Within r2SCAN, the Cr-Fe-Zn compound CrFe₁₄Zn in No. 65 is found to have an average atomic basin volume of chromium from Bader analysis of 11.4 Å^3, an average atomic basin volume of iron from Bader analysis of 11.9 Å^3 and an average atomic basin volume of zinc from Bader analysis of 12.1 Å^3. Within r2SCAN, Sr4NiZn3 in Pmm2 is found to have a reflectivity (450 nm) of 56 %, a reflectivity (550 nm) of 61 %, a reflectivity (633 nm) of 64 % and a reflectivity (650 nm) of 65 %. Within r²SCAN+U, the barium scandium titanium oxide Ba₃ScTi₂O₈ in No. 164 is found to have a nearest-neighbour Ti–O distance of 1.78 Å, a nearest-neighbour Sc–O distance of 2.14 Å and a nearest-neighbour Ba–O distance of 2.47 Å. Rb3NaV2Cl9 in C2/m was studied in r²SCAN+U+rVV10, where its mean atomic volume equals 25.2 Å³/atom.